Task: estimate the PET-OMAD-S (machine-learned potential) result for In2AlP3 [C2/m] (+1.5% biaxial strain in the (001) plane).
Answer: E_strained − E_unstrained 3.867 meV atom⁻¹ and avg. in-plane stress (+ = tension) 2.040 GPa

Task: estimate the r²SCAN+D3(BJ) result for Sn4Ta4TeSe3 [I4mm] (+2% biaxial strain in the (001) plane) (remark: doubtful).
Answer: E_strained − E_unstrained 9.653 meV atom⁻¹

Task: estimate the MACE-MPA-0+D3(BJ) (machine-learned potential) result for C7H8N4Te [P21, No. 4] (-3% biaxial strain parallel to (010)).
Answer: E_strained − E_unstrained 1.640 meV atom⁻¹ and avg. in-plane stress (+ = tension) -0.432 GPa

Q: What does PET-OMAD-S (machine-learned potential) give for wurtzite-stannite copper zinc germanium selenide (+0.8% biaxial strain parallel to (100))?
A: The E_strained − E_unstrained is 0.988 meV atom⁻¹ and the avg. in-plane stress (+ = tension) is 0.916 GPa.

Task: estimate the PET-OMat-S (machine-learned potential) result for Pd4Sr2As3 [I-4m2, No. 119] (-1% biaxial strain parallel to (001)).
Answer: E_strained − E_unstrained 1.271 meV atom⁻¹ and avg. in-plane stress (+ = tension) -0.949 GPa

Q: What does MACE-MPA-0 (machine-learned potential) give for Pb5SrTe6 [C2/m, No. 12] (-3% biaxial strain parallel to (001))?
A: The E_strained − E_unstrained is 10.73 meV atom⁻¹ and the avg. in-plane stress (+ = tension) is -1.621 GPa.

Task: estimate the PET-MAD-S 1.6 (machine-learned potential) result for Pb3Cd2S3Te2 [R3m] (+3% uniaxial strain along [1-100], other dimensions held).
Answer: E_strained − E_unstrained 3.790 meV atom⁻¹ and applied uniaxial stress (σ > 0 for tension) 1.113 GPa

Task: estimate the PET-OMat-S (machine-learned potential) result for Li10SiP2Se12 [P42mc, No. 105] (ε_[100] = -1%, uniaxial).
Answer: E_strained − E_unstrained 0.182 meV atom⁻¹ and applied uniaxial stress (σ > 0 for tension) -0.257 GPa